{"compound": "W", "space_group": "Im3̄m, #229", "system": "ordered Mo-for-W substitution (1 per 16 W sites), neutral W₁₅Mo supercell, space group Pm-3m, uniaxial tension along [100], transverse stresses relaxed", "method": "DFT-r2SCAN", "E_strain at tensile strain ε = 15% [meV/atom]": 312.9, "E_strain at tensile strain ε = 17.5% [meV/atom]": 385.4, "E_strain at tensile strain ε = 20% [meV/atom]": 453.6}
{"compound": "Ru", "space_group": "P6₃/mmc, #194", "system": "ordered Mg-for-Ru substitution (1 per 16 Ru sites), P6̄m2 Ru₁₅Mg cell, zero net charge, [0001] tensile loading, transverse and shear stresses relaxed", "method": "DFT-r2SCAN", "remark": "run without spin, though a magnetic state lies lower at the highest stress", "E_strain at tensile strain ε = 15% [meV/atom]": 274.3, "E_strain at tensile strain ε = 17.5% [meV/atom]": 335.7, "E_strain at tensile strain ε = 20% [meV/atom]": 394.7}
{"compound": "BN", "space_group": "P6₃mc, #186", "system": "wurtzite, (0001)[11̄00] shear, all other stress components relaxed", "method": "DFT-r2SCAN", "elastic strain energy per atom at a shear strain of 21% [meV/atom]": 265.0, "elastic strain energy per atom at a shear strain of 24.5% [meV/atom]": 350.8}
{"compound": "GaN", "space_group": "P6₃mc, #186", "system": "ordered Al-for-Ga substitution (1 per 8 Ga sites), wurtzite phase, neutral Ga₇AlN₈ cell with P3m1 symmetry, under uniaxial tensile stress in the [0001] direction", "method": "DFT-r2SCAN", "E_strain at tensile strain ε = 1% [meV/atom]": 1.2, "E_strain at tensile strain ε = 2.5% [meV/atom]": 7.9, "E_strain at tensile strain ε = 5% [meV/atom]": 31.1, "E_strain at tensile strain ε = 7.5% [meV/atom]": 68.4, "E_strain at tensile strain ε = 10% [meV/atom]": 117.3, "E_strain at tensile strain ε = 12.5% [meV/atom]": 174.4}
{"compound": "RuSi", "space_group": "Pm3̄m, #221", "system": "under (123)[1̄1̄1] shear, all other stress components relaxed", "method": "DFT-r2SCAN", "elastic strain energy per atom at a shear strain of 1.4% [meV/atom]": 1.0, "elastic strain energy per atom at a shear strain of 3.5% [meV/atom]": 6.2, "elastic strain energy per atom at a shear strain of 7% [meV/atom]": 26.2, "elastic strain energy per atom at a shear strain of 10.5% [meV/atom]": 60.4, "elastic strain energy per atom at a shear strain of 14% [meV/atom]": 105.3}
{"compound": "Ni2Al3", "space_group": "P-3m1", "system": "D513 structure, in shear on (0001) along [-12-10], other stresses relaxed", "method": "DFT-r2SCAN", "remark": "the indices depend on the axes' setting, which may be turned 180° about c from the usual one", "elastic strain energy per atom at a shear strain of 1.4% [meV/atom]": 0.9, "elastic strain energy per atom at a shear strain of 3.5% [meV/atom]": 5.3, "elastic strain energy per atom at a shear strain of 7% [meV/atom]": 20.9, "elastic strain energy per atom at a shear strain of 10.5% [meV/atom]": 46.3, "elastic strain energy per atom at a shear strain of 14% [meV/atom]": 80.9, "elastic strain energy per atom at a shear strain of 17.5% [meV/atom]": 123.1}
{"compound": "Cu", "space_group": "Fm3̄m, #225", "system": "ordered P-for-Cu substitution (1 per 16 Cu sites), charge-neutral Cu₁₅P supercell (Im-3m) under uniaxial tensile stress along [110]", "method": "DFT-r2SCAN", "E_strain at tensile strain ε = 10% [meV/atom]": 23.9}
{"compound": "Nb", "space_group": "Im-3m", "system": "in shear on (112) along [11-1], other stresses relaxed", "method": "DFT-r2SCAN", "remark": "the structure may change to another form before the highest stress", "elastic strain energy per atom at a shear strain of 8.8% [meV/atom]": 11.5, "elastic strain energy per atom at a shear strain of 10.5% [meV/atom]": 16.5, "elastic strain energy per atom at a shear strain of 14% [meV/atom]": 31.8, "elastic strain energy per atom at a shear strain of 17.5% [meV/atom]": 54.3, "elastic strain energy per atom at a shear strain of 21% [meV/atom]": 83.4, "elastic strain energy per atom at a shear strain of 24.5% [meV/atom]": 118.8}
{"compound": "Ge", "space_group": "Fd3̄m, #227", "system": "ordered Sn-for-Ge substitution (1 per 16 Ge sites), R3m Ge₁₅Sn cell, zero net charge, [111] tensile loading, transverse and shear stresses relaxed", "method": "DFT-r2SCAN", "E_strain at tensile strain ε = 1% [meV/atom]": 1.0, "E_strain at tensile strain ε = 2.5% [meV/atom]": 6.4, "E_strain at tensile strain ε = 5% [meV/atom]": 24.5, "E_strain at tensile strain ε = 7.5% [meV/atom]": 52.4, "E_strain at tensile strain ε = 10% [meV/atom]": 88.3, "E_strain at tensile strain ε = 12.5% [meV/atom]": 130.8}
{"compound": "Co", "space_group": "P6₃/mmc, #194", "system": "under (112̄2)[1̄1̄23] shear, all other stress components relaxed", "method": "DFT-PBEsol", "elastic strain energy per atom at a shear strain of 1.4% [meV/atom]": 0.9, "elastic strain energy per atom at a shear strain of 3.5% [meV/atom]": 5.5, "elastic strain energy per atom at a shear strain of 7% [meV/atom]": 21.3, "elastic strain energy per atom at a shear strain of 10.5% [meV/atom]": 45.3, "elastic strain energy per atom at a shear strain of 12.2% [meV/atom]": 59.5, "elastic strain energy per atom at a shear strain of 14% [meV/atom]": 74.3}
{"compound": "VN", "space_group": "Fm-3m", "system": "in tension along [110], other stresses relaxed", "method": "DFT-r2SCAN", "remark": "in r2SCAN the structure is unstable, or nearly so, even before it's strained", "E_strain at tensile strain ε = 1% [meV/atom]": 1.1, "E_strain at tensile strain ε = 2.5% [meV/atom]": 6.5, "E_strain at tensile strain ε = 5% [meV/atom]": 23.8, "E_strain at tensile strain ε = 7.5% [meV/atom]": 46.8, "E_strain at tensile strain ε = 10% [meV/atom]": 72.3, "E_strain at tensile strain ε = 12.5% [meV/atom]": 102.2}